| crystal | space group | case | theory | remark | result |
|---|---|---|---|---|---|
| manganite (MnO(OH)) | - | at T = 300 K | r²SCAN+U | - | lattice thermal conductivity within one 100 nm grain (a) 12 W/(m K); lattice thermal conductivity within one 100 nm grain (b) 5.7 W/(m K); lattice thermal conductivity within one 100 nm grain (c) 12 W/(m K) |
| Na2Mn(SO4)2 | C2/c | - | r²SCAN+U | without LO-TO splitting | top optical phonon 1167 cm-1 |